Computed values

HSEsol gives In$_4$AgMg$_5$ [#123] a mean density of states in a window of roughly ±0.2 eV centred on E$_F$ of 0.321 states/eV per atom.
HSE06 hybrid DFT gives Al$_3$LaS$_6$ [#146] a Voigt–Reuss–Hill shear modulus of 31.05 GPa, a VRH Young's modulus of 82.43 GPa, a Poisson's ratio from the Hill-averaged bulk and shear moduli of 0.327, a polycrystalline P-wave velocity of 5.843 km/s, a v$_t$ (polycrystal) of 2.961 km/s and a θ$_D$ from elastic constants of 368.2 K.
HISS predicts that CoIr$_2$Sc$_3$ [#164] has a theoretical VBM–CBM gap of 0.00 eV.
TM predicts that Au$_2$ScMgSi$_2$(11$\bar{2}$0) surface [#187] (8.4 Å film) has a mean density of states in a window of roughly ±0.2 eV centred on E$_F$ of 0.439 states/eV per atom.
vdW-DF-C09 predicts that a neutral Mg-on-Rh antisite (8-fold site) in Mg5Rh6Bi [C2/m] (36-atom cell, from the pure elements) (remark: doubtful: it includes the strain energy of another functional's geometry) has an E$_{form}$ of 0.45 eV.
r2SCAN meta-GGA predicts that Ni$_3$Pt$_3$Mo(0001) surface [#176] (8.6 Å film) has a theoretical VBM–CBM gap of 0.00 eV.
DFT (PBEsol) predicts that a neutral Pt vacancy (next to 2 Au and 10 Pt) in Pt3Au [Pmmm] (32-atom cell, Pt-rich) has an E$_{form}$ of 0.97 eV.
HISS+SOC predicts that Nb incorporated on the Ta sublattice (NbTa) in Ta$_4$LaO$_{12}$ [#229] (1 in 8) has a mean density of states in a window of roughly ±0.4 eV centred on E$_F$ of 0.268 states/eV per atom.
HSE06 hybrid DFT predicts that a neutral F interstitial (F$_{\mathrm{i}}$) in AlLiFr$_2$F$_6$ [#164] (30-atom cell) has a theoretical width of the largest electronic gap close to E$_F$ of 6.291 eV, a theoretical energy gap between occupied and unoccupied states of 2.013 eV, a net spin magnetization integrated over the cell of 1 μ_B and a highest spin moment of any atom of 0.718 μ_B.
HSE06 hybrid DFT predicts that Ga$_2$AuBa(001) surface [#63] (7.2 Å film) has a theoretical VBM–CBM gap of 0.00 eV.
HSE06 hybrid DFT predicts that a neutral H interstitial in Hf3Zr3NiSb2 [P31m] (27-atom cell, from the pure elements) (remark: doubtful: it includes the strain energy of another functional's geometry) has an E$_{form}$ of -0.57 eV.
HSEsol gives Cd2Si [Fm-3m] a theoretical VBM–CBM gap of 0.00 eV.
PBEsol+D3(BJ) gives a neutral missing P atom (VP) (site 4 of 4) in Ga$_6$P$_4$AsSb [#156] (36-atom cell) (remark: doubtful) a net spin magnetization integrated over the cell of 0.250 μ_B and a highest spin moment of any atom of 0.021 μ_B.
r2SCAN meta-GGA predicts that the (010) surface of Mg2CuNiGe2 [Ibam] (18.5 Å film) has a mean density of states in a window of roughly ±0.2 eV centred on E$_F$ of 0.484 states/eV per atom.
MACE-MPA-0 (machine-learned potential) predicts that LaSe$_2$ [#14] has a cell volume per atom of 26.2 Å³ per atom.
DFT-LDA predicts that neutral Co on the C site (CoC) in CuCoLa$_2$C [#123] (30-atom cell, from the pure elements) (remark: doubtful: it includes the strain energy of another functional's geometry) has an E$_{form}$ of 2.13 eV.